Calculated properties

r²SCAN+rVV10 run on single Cr atom on free-standing 1L 1H-MoS₂ with one S vacancy in the upper face at ε = +2% (biaxial tension), where it lands from below (remark: this method missed its lab check) finished: z coordinate relative to the sheet's mid-plane = -2.88 Å
r²SCAN+rVV10 run on one Sc atom on a free-standing octahedral (1T) TiS₂ monolayer missing one S atom from its upper face, where it lands from below (remark: this method missed its lab check) finished: z coordinate relative to the sheet's mid-plane = -2.50 Å
r²SCAN+rVV10 run on Zr adatom on a free-standing GaSe monolayer containing a single top-layer Se vacancy, where it lands from above (remark: this method missed its lab check) finished: z coordinate relative to the sheet's mid-plane = 2.94 Å
r²SCAN+rVV10 run on Ru adatom on free-standing O-doped 1H-MoTe₂ monolayer (one upper-face Te replaced by O), at its deepest site finished: z coordinate relative to the sheet's mid-plane = -0.61 Å, Bader charge on the Ru atom = -0.28 e
r²SCAN+rVV10 run on one Zr atom on a free-standing octahedral (1T) HfS₂ monolayer missing one S atom from its upper face, where it lands from above (remark: this method missed its lab check) finished: z coordinate relative to the sheet's mid-plane = 2.30 Å
r²SCAN+rVV10 run on V adatom on a free-standing GaS monolayer containing a single top-layer S vacancy, where it lands from below (remark: this method missed its lab check) finished: z coordinate relative to the sheet's mid-plane = -3.70 Å
r²SCAN+rVV10 run on one Sc atom on a free-standing octahedral (1T) PtS₂ monolayer missing one S atom from its upper face, where it lands from below (remark: this method missed its lab check) finished: z coordinate relative to the sheet's mid-plane = -1.72 Å
r²SCAN+rVV10 run on system of one S atom and an unsupported 1H-WSe₂ monolayer with one vacant Se site in its upper face, where it lands from above finished: signed height above the sheet's mid-plane = 1.49 Å, S Bader charge = -0.77 e, μ_S (PAW sphere) = 0.00 Bohr magnetons, minimum S(guest)–W(sheet) distance = 2.40 Å, maximal single-atom displacement in the host sheet = 0.14 Å, total spin magnetic moment = 0.00 Bohr magnetons
rev-vdW-DF2 run on lone calcium atom on a free-standing one-layer 1H-NbS₂ membrane with one missing S atom in the top face, where it lands from above (remark: the same calculation in r2SCAN+rVV10 missed its lab check) finished: z coordinate relative to the sheet's mid-plane = 2.99 Å
r²SCAN+rVV10 run on Bi adatom on free-standing O-doped 1H-MoSe₂ monolayer (one upper-face Se replaced by O), at the transition state for passing through finished: z coordinate relative to the sheet's mid-plane = -1.24 Å, Bader charge on the Bi atom = 0.66 e, Hirshfeld magnetic moment of Bi = 0.16 Bohr magnetons, total magnetic moment = 1 Bohr magnetons, minimum Bi–O separation = 2.58 Å, minimum Bi–Se separation = 2.59 Å
r²SCAN+rVV10 run on Fe adatom on free-standing O-doped 1H-WSe₂ monolayer (one upper-face Se replaced by O), at the transition state for passing through finished: z coordinate relative to the sheet's mid-plane = -0.01 Å, Bader charge on the Fe atom = 0.44 e, Hirshfeld magnetic moment of Fe = 1.84 Bohr magnetons, total magnetic moment = 2 Bohr magnetons, minimum Fe–O separation = 2.14 Å, minimum Fe–W separation = 2.27 Å